hexagonal Hf3Zr3RhSb2 (space group No. 189) by TPSS -> density of states within about 0.2 eV of the Fermi energy 0.713 states/eV per atom
tetragonal GePtO4 (space group No. 109) by DFT-PBEsol -> directional harmonic mean hole mass ⟨1/m_h*⟩⁻¹ 1.783 m_e
monoclinic InGa3N3Sb (space group No. 8), biaxial ε_∥ = +1.2%, (001) plane by DFT-PBEsol -> V/N 18.7 Å^3/atom
orthorhombic Fe2Pd3Pt2Ni (space group No. 38), -4.5% [010] uniaxial strain by SOGGA (remark: doubtful) -> strain energy per atom 29.07 meV per atom
FeMgIn3 (space group Pm-3m) by OFR2 (remark: not the ground state; doubtful) -> density of states within about 0.2 eV of the Fermi energy 0.605 states/eV per atom
cubic IrCo3 (space group No. 221) by r²SCAN+SOC -> largest single-site spin moment (m_max) 2.070 Bohr magnetons, maximum absolute m_orb over all atomic sites 0.118 Bohr magnetons
MgPtNiIn (space group F-43m), +1% uniaxial strain along [111] by DFT-r2SCAN -> density of states within about 0.2 eV of the Fermi energy 0.503 states/eV per atom, Fermi-surface average of v_F 6.793 10⁵ m/s, strain energy per atom 0.804 meV per atom, σ (uniaxial, tension positive) 1.724 GPa
NiSnBiSb (space group Pm) by DFT (LDA) -> computed E_gap 0.00 eV